At the r2SCAN meta-GGA level, Nb2LaFr3O8 (P-3m1, No. 164) shows an EFG tensor eigenvalue Vzz for La of -0.132 ×10²¹ V/m², a quadrupole asymmetry parameter for lanthanum of 0.00, an absolute value of eQV_zz/h at the lanthanum nucleus of 0.655 MHz, a highest La NQR frequency of 0.140 MHz, an EFG tensor eigenvalue Vzz for Nb of 0.30 ×10²¹ V/m² and a quadrupole asymmetry parameter for niobium of 0.00. According to r2SCAN+U, MnInO3 (P63cm) has a magnetic moment per atom of 0.3 μB/atom. According to r2SCAN+U, Cr4Li3O8 (R-3m, No. 166) has a convex hull distance ΔE_hull of 40 meV per atom and a ρ_calc of 4.24 g/cc. According to r2SCAN+U, Sn2MnO6 (P42/mnm, No. 136) has an EFG tensor eigenvalue Vzz for Mn of 0.91 ×10²¹ V/m², a quadrupole asymmetry parameter for manganese of 0.64, an absolute value of eQV_zz/h at the manganese nucleus of 7.28 MHz, a highest Mn NQR frequency of 2.04 MHz, an EFG tensor eigenvalue Vzz for Sn of 5.04 ×10²¹ V/m² and a quadrupole asymmetry parameter for tin of 0.84. At the r2SCAN+rVV10 level, Pu2MnCs2Se6 (C2/m, No. 12) shows an absolute value of eQV_zz/h at the manganese nucleus of 3.98 MHz and a highest Mn NQR frequency of 1.15 MHz. At the r2SCAN meta-GGA level, SnGaF5 (Immm, No. 71) shows a calculated minimum direct band gap with spin-orbit coupling of 4.42 eV. At the r2SCAN meta-GGA level, Pd2ZrSc (P4/mmm, No. 123) shows a wavelength of the dip in R(λ) of 440 nm and a reflectance at the dip of 24 %. At the r2SCAN+rVV10 level, PtIn10S10 (Pbam) shows an average electron effective mass of 0.17 m_0. According to r2SCAN meta-GGA, SrAg2GeSe2S2 (C2) has an EFG tensor eigenvalue Vzz for Ag of -12.1 ×10²¹ V/m², a quadrupole asymmetry parameter for silver of 0.80, an EFG tensor eigenvalue Vzz for Sr of -3.07 ×10²¹ V/m², a quadrupole asymmetry parameter for strontium of 0.21, an absolute value of eQV_zz/h at the strontium nucleus of 22.7 MHz and a highest Sr NQR frequency of 3.76 MHz. According to r2SCAN meta-GGA, Zn2Pd9Ti (P4/mmm, No. 123) has a mean atomic volume of 15 Å3/atom. According to r2SCAN shifted to the HSE06 gap + SOC, Bi2AlRb2Cs (Ibam, No. 72) has a n(0) of 3.17, a high-frequency dielectric constant ε∞ of 10.1, a refractive index at 589 nm of 3.19, a long-wavelength Δn of 0.194, a birefringence (λ = 589 nm) of 0.606 and a direct absorption onset at α = 1 μm⁻¹ of 0.42 eV. At the r2SCAN+U+rVV10 level, C10H28Co2N2O18 (P-1) shows an absolute value of eQV_zz/h at the cobalt nucleus of 124 MHz and a highest Co NQR frequency of 25.7 MHz. According to r2SCAN+rVV10, Cs5IF4 (C2/m, No. 12) has a ΔHf of -2.6 eV/atom. According to r2SCAN meta-GGA, Sn12YCa3 (P4/mmm, No. 123) has a shortest Sn–Sn distance of 3.32 Å, a minimum yttrium–tin bond distance d_min of 3.32 Å and a minimum calcium–tin bond distance d_min of 3.33 Å. According to r2SCAN meta-GGA, V2CrCo3Ga2 (Pn-3m) has a magnetic moment per atom of 0.1 μB/atom. At the r2SCAN meta-GGA level, Zn7Cu5Y (Imm2, No. 44) shows a shortest Cu–Cu distance of 2.44 Å, a minimum copper–zinc bond distance d_min of 2.48 Å, a shortest Zn–Zn distance of 2.59 Å and a minimum yttrium–zinc bond distance d_min of 2.97 Å.